DFT results

MS0 predicts that LaNi2P2 (I4/mmm, tetragonal) has a near-Fermi-level density of states (DOS, window half-width ≈ 0.2 eV) of 0.362 states/eV per atom.
HISS gives Ba2SrMn2O8 (R-3m, rhombohedral) an elastic stiffness c33 of 166.9 GPa, an elastic stiffness c44 of 36.62 GPa, a frequency of the highest optical mode at Γ in the computed cell of 924.0 cm^-1, a largest atomic spin magnetic moment of 1.647 μB, a ν_VRH of 0.314 and a longitudinal wave velocity of the polycrystalline aggregate of 5.040 km/s.
OFR2 predicts that MgMn4Sn (F-43m) has a near-Fermi-level density of states (DOS, window half-width ≈ 0.2 eV) of 1.233 states/eV per atom.
WC predicts that Ag2PbSnS2Se2 (C2, monoclinic) (remark: doubtful: it includes the strain energy of another functional's geometry) has a formation energy per atom of -0.26 eV/atom.
LDA gives W3B2 (P4/mbm, tetragonal) a near-Fermi-level density of states (DOS, window half-width ≈ 0.2 eV) of 0.400 states/eV per atom.
rMS-RPBEl predicts that NbIr2 (I4/mmm, tetragonal) has a formation energy per atom of -0.15 eV/atom.
PET-OMat-S (machine-learned potential) gives Rb4KH5 (R-3m) (-1% biaxial strain in the (0001) plane) a mean atomic volume of 26.3 Å^3/atom.
r²SCAN predicts that CaMg5Se6 (C2/m, monoclinic) (biaxially strained by -1% in the (100) plane) has a wavenumber of the lowest-lying optical phonon at the Brillouin zone centre (negative if imaginary) of 98.73 cm^-1, an average electronic part of the relative permittivity of 5.699 and a zero-frequency electronic refractive index (directional average) of 2.387.
GW (G0W0 from r2SCAN) predicts that HfGeO4 (Cmmm, orthorhombic) (biaxially strained by +3% in the (001) plane) has a theoretical minimum direct band gap of 3.564 eV.
PET-OMat-S (machine-learned potential) gives WPt4 (I4/m, tetragonal) an elastic stiffness c44 of 135.4 GPa, a frequency of the highest optical mode at Γ in the computed cell of 167.4 cm^-1, a ν_VRH of 0.336, a longitudinal wave velocity of the polycrystalline aggregate of 4.350 km/s, a S-wave velocity of the polycrystalline material of 2.162 km/s and a θD from elastic constants of 289.6 K.
HSE gives AlB3As4 (R3m) (at 8 GPa) a mean atomic volume of 14.8 Å^3/atom.
LDA predicts that GaB2 (P6/mmm) has a wavenumber of the lowest-lying optical phonon at the Brillouin zone centre (negative if imaginary) of 94.11 cm^-1.
r2SCAN+rVV10 predicts that Ba2OsBiO6 (R-3, rhombohedral) (pressurized to 3 GPa) (remark: not the ground state) has a magnetic moment of 0.30 μB/atom.
HSE predicts that Mn2AlPb (I4mm) (on the lattice of Mn2AlGe) has a theoretical band-gap energy of 0.00 eV.
GGA-PBEsol gives SiGe5 (P-4m2, tetragonal) a mean atomic volume of 22.3 Å^3/atom.
r²SCAN gives Ba3Ga4O9 (R-3m) an electron effective mass m* of 0.25 m_e.